DFT results

N$_{8}$TiZr$_{7}$ (space group P4/mmm), V$_\text{N}^{0}$ center (site 4 of 4), 32-atom supercell, referenced to the pure elements; DFT-r2SCAN; formation energy 3.72 eV